Simulation summary

| crystal | system | theory | remark | reacting H-N distance at the transition state [Å] | reacting Hf-O distance at the transition state [Å] | reacting O-H distance at the transition state [Å] | reacting Hf-N distance at the transition state [Å] |
|---|---|---|---|---|---|---|---|
| amorphous HfO2 with 6.7 OH per nm² | reaction O-H* + HfCp(NMe2)3 → O-Hf(C5H5)(NMe2)2* + HNMe2 (HfCp(NMe2)3 = (cyclopentadienyl)tris(dimethylamido)hafnium) at a full inhibitor layer of methanethiol (bound by MeSH + OH* → CH3S* + H2O; 3.3 per nm²), 1.19 nm² cell | r2SCAN+rVV10 | a spectator ligand has slipped on or left its metal; one patch of a glass that a learned potential made | 1.60 | 3.33 | 1.08 | 2.21 |